Simulation summary

We ran r2SCAN+rVV10 on Y2MgZrSe6 (Fdd2, no. 43) (spin polarisation off) and found that its ΔH_f is -1.81 eV/atom. When GaTi2SiN5 (P-1, no. 2) (spin polarisation off) is calculated with r2SCAN, the mass density is 4.24 g cm⁻³, the cohesion energy is 5.81 eV/atom and the total density of states (TDOS) at E_F is 0.174 per eV per atom.